Calculated properties

[DFT (PBEsol)] SrPt2 (space group Fd-3m), neutral Pt vacancy, 24-atom cell: electronic DOS in a window of about ±0.4 eV centered on the Fermi energy = 0.545 states/eV per atom
[r2SCAN+rVV10] MoSi2-type FeAl2(100) surface (space group I4/mmm), 5.9 Å film (remark: doubtful: it includes the strain energy of another functional's geometry): surface formation energy = 3.0 J m-2
[AM05] In3P2As (space group C222), neutral In interstitial, 24-atom cell: calculated ε(lowest unoccupied) − ε(highest occupied) = 0.000 eV
[DFT (PBEsol)] L10 PtFe (space group P4/mmm), (110) surface, 7.6 Å film: mean distance to the closest neighbouring atom = 2.619 Å, distance between the top and bottom atomic planes of the slab = 5.652 Å, closest atom–atom distance = 2.618 Å
[DFT (PBE)] Si3GeSn2 (space group Imm2): incompressibility = 59 GPa
[DFT (PBEsol)] Ti4NbAl2C3 (space group R3m), V substituting for Ti (site 3 of 4), 25% V: electronic DOS in a window of about ±0.4 eV centered on the Fermi energy = 0.405 states/eV per atom
[DFT-LDA] ScGaAl2N4 (space group Pm): formation energy = -1.5 eV atom⁻¹
[DFT (PBEsol)] ScNb2VB4(010) surface (space group Amm2), 8.3 Å film: vacuum work function = 3.8 eV
[DFT-LDA] HfTi3Si8 (space group Amm2), neutral point defect V_Ti (site 2 of 2), 36-atom cell: electronic DOS in a window of about ±0.4 eV centered on the Fermi energy = 0.271 states/eV per atom
[DFT (PBE)] CrFeB4 (space group P-6m2), point defect Ni_Fe, 1 in 4: electronic DOS in a window of about ±0.4 eV centered on the Fermi energy = 0.454 states/eV per atom
[PBE+D3(BJ)] PdTa2S4Se2 (space group Cm): lattice parameter along the a axis = 11.88 Å, unit-cell parameter b = 3.274 Å, lattice parameter c = 10.11 Å, crystal density = 7.095 g/cc, mean distance to the closest neighbouring atom = 2.434 Å, cell angle beta (conventional cell) = 116.1 °
[r2SCAN+D3(BJ)-ATM] GaAlNP (space group Pmm2): electronic DOS in a window of about ±0.4 eV centered on the Fermi energy = 0.030 states/eV per atom
[optB86b-vdW] Ge4Se3S, sheet: IP = 4.4 eV
[DFT (PBE)] In2Al2P3As (space group Cm): crystal density = 3.875 g/cc, mean distance to the closest neighbouring atom = 2.455 Å, lattice parameter along the a axis = 13.60 Å, unit-cell parameter b = 4.083 Å, lattice parameter c = 7.072 Å, cell angle beta (conventional cell) = 99.98 °
[DFT-LDA] Ti2VS4Se2 (space group P3m1): electronic DOS in a window of about ±0.4 eV centered on the Fermi energy = 0.437 states/eV per atom, spin polarization near EF = 21.97 %, max. atomic spin moment ms = 1.021 Bohr magnetons
[PBEsol0] TiSn2S4Se2 (space group P3m1), neutral point defect Ti_i, 36-atom cell (remark: doubtful): calculated ε(lowest unoccupied) − ε(highest occupied) = 0.000 eV, total spin moment per cell = 0.500 Bohr magnetons, max. atomic spin moment ms = 0.138 Bohr magnetons
[DFT (PBEsol)] perovskite BaZrS3 (space group Pnma), (100) surface, 10.6 Å film: electron affinity (EA) = 4.9 eV
[mBJ] GeSi4C5 (space group P3m1), point defect In_Ge, 1 in 4: calculated largest Eg near the Fermi energy = 1.641 eV, calculated ε(lowest unoccupied) − ε(highest occupied) = 0.000 eV
[HSE06@PBE] chalcopyrite InGaP2(110) surface, 6.0 Å film: IP = 5.7 eV
[r2SCAN+rVV10] PbGe4C5 (space group R3m) (remark: doubtful: it includes the strain energy of another functional's geometry): formation energy = 0.6 eV atom⁻¹
[DFT (PBEsol)] HfZr2N3 (space group P-3m1): V/N = 12 Å3/atom
[PET-OMAD-S (machine-learned potential)] TlAlPAs (space group P3m1): V/N = 25 Å3/atom
[PBE+D3] alpha-ZnCl2(110) surface, 5.8 Å film: electron affinity (EA) = 3.0 eV
[WC] MgZnS2 (space group P-4m2): energy of mixing ΔE_mix (reference states: ZnS and MgS, both in space group F-43m) = 15.62 meV atom⁻¹